DFT results

## AuAlAsBr(0 1 0) slab (Cc), 13.7 Å film
PBEsol results
mean distance to the nearest neighbour: 2.430 Å
distance between the film's outermost nuclei: 13.19 Å
shortest distance between two atoms: 2.351 Å

## Hf2TiN3(1 1 0) slab (I4/mmm), 8.9 Å film
PBE results
mean distance to the nearest neighbour: 2.142 Å
distance between the film's outermost nuclei: 6.787 Å
shortest distance between two atoms: 2.079 Å

## Ga3As2P(1 0 0) slab (I-4m2), 6.0 Å film
r2SCAN results
mean distance to the nearest neighbour: 2.395 Å
distance between the film's outermost nuclei: 4.467 Å
shortest distance between two atoms: 2.346 Å

## Li9Al4(1 0 0) slab (P-1), 8.7 Å film
PBE results
mean distance to the nearest neighbour: 2.687 Å
distance between the film's outermost nuclei: 8.502 Å
shortest distance between two atoms: 2.611 Å